First-principles data

Calculations on RbY2AgS4 [P-6m2] with GGA-PBEsol (remark: without LO-TO splitting) yield a highest zone-center phonon of 314 cm⁻¹.
Calculations on CdZn2Ga [P4/mmm] with GGA-PBEsol yield a volume of 17.0 Å³ per atom.
Calculations on Pb4C3Ge [I-42m] with LDA yield a density of states within about 0.2 eV of the Fermi level of 0.099 states/eV per atom.
Calculations on Ti6PdCu [Pm-3] with GGA-PBEsol (remark: without LO-TO splitting) yield a highest zone-center phonon of 299 cm⁻¹.
Calculations on monoclinic Fe6Ir2RhAu3 [C2/m, #12] with PET-OMat-S (machine-learned potential) yield a shear modulus (Hill average) of 74.35 GPa, a Young's modulus (Hill average) of 193.3 GPa, a highest zone-centre vibration of the computed cell of 234.4 cm⁻¹, an energy of mixing from Fe2RhAu and Fe2IrAu in the P4/mmm structure of -1.922 meV/atom, a Poisson's ratio (Hill average) of 0.300 and a longitudinal speed of sound in a polycrystal of 4.343 km/s.
Calculations on tetragonal YCu4Zn2 [I4/mmm, #139] with HSE yield a density of states within about 0.4 eV of the Fermi level of 0.365 states/eV per atom.
Calculations on RbBaBi [P63/mmc] with GAM yield a bulk modulus of 16 GPa.
Calculations on orthorhombic LaReSi2 [Cmcm, #63] (cell parameters taken from LaMnSi2) with HSE yield a density of states within about 0.2 eV of the Fermi level of 0.356 states/eV per atom.
Calculations on orthorhombic ScIn2AlN4 [Amm2, #38] with SCAN (remark: doubtful: it includes the strain energy of another functional's geometry) yield a formation energy of -0.88 eV per atom.
With r²SCAN, we obtain for tetragonal HfPdIn2 [P4/mmm, #123] a phonon-limited resistivity at 300 K of 13.2 μΩ cm.
Calculations on VZrTaO6 [P42nm] with GGA-PBEsol yield a formation energy of -2.89 eV per atom.
Calculations on BaNi3Cu2 [P6/mmm] with TM yield a formation energy of 0.10 eV per atom.
Calculations on tetragonal Al4PAs2Sb [I-4, #82] with GFN1-xTB (tight binding) yield a shear modulus (Hill average) of 27.73 GPa, a Young's modulus (Hill average) of 73.47 GPa, an elastic constant C11 of 94.41 GPa, an elastic constant C12 of 58.64 GPa, an elastic constant C13 of 58.01 GPa and an elastic constant C33 of 91.61 GPa.
With MACE-MPA-0 (machine-learned potential), we obtain for orthorhombic Cs4Zn4AsP3 [Imm2, #44] a transverse speed of sound in a polycrystal of 2.273 km/s and an elastic Debye temperature of 240.1 K.
With AM05, we obtain for HfZr2 [P6/mmm] (-0.5% biaxial strain in the (0001) plane) a volume of 21.7 Å³ per atom.
With r²SCAN+D3(BJ)-ATM, we obtain for stannite Cu2HgSnTe4 (ε_biax = +1.5% in the (001) plane) an energy relative to the unstrained cell of 2.236 meV/atom and a mean in-plane stress, positive in tension of 0.793 GPa.